First-principles data

Pd4Cu3Al9 in P-3m1 / r²SCAN / bulk modulus: 139 GPa
rhombohedral V6MoSe14 in R3, No. 146 / r2SCAN+D4 / bulk modulus: 40 GPa
monoclinic Cs18Ti4O17 in P21/c, No. 14 / r²SCAN / bulk modulus: 25 GPa
Ag3Zn4 in P63/m / r²SCAN / bulk modulus: 104 GPa
Na2PdPtCuAg in P-1 / GGA-PBEsol / bulk modulus: 88 GPa
Y12Co35GaB24 in Cmmm / r²SCAN / bulk modulus: 203 GPa
Co3Pt in Pmma / r²SCAN / bulk modulus: 211 GPa
hexagonal ScHfZr3C4Sb in P63mc, No. 186 / r²SCAN / bulk modulus: 168 GPa
monoclinic KMnS2 in C2/c, No. 15 / r²SCAN / bulk modulus: 15 GPa
rhombohedral Ba3Ge2H2O6 in R-3m, No. 166 / r2SCAN+rVV10 / bulk modulus: 70 GPa
rhombohedral Cd2SnSF4 in R-3m, No. 166 / r²SCAN / bulk modulus: 88 GPa
rhombohedral Fe3O3(AsO4) in R3m, No. 160 / r²SCAN / bulk modulus: 143 GPa
trigonal Mn4Sb2O9 in P-3c1, No. 165 / r2SCAN+U / bulk modulus: 154 GPa
cubic Ta3Al3C in Fd-3m, No. 227 / r²SCAN / bulk modulus: 204 GPa
tetragonal FeNiGa4 in P4/mmm, No. 123 / r2SCAN+rVV10 / bulk modulus: 117 GPa
tetragonal Mg4ThN4 in I4/m, No. 87 / r²SCAN / bulk modulus: 139 GPa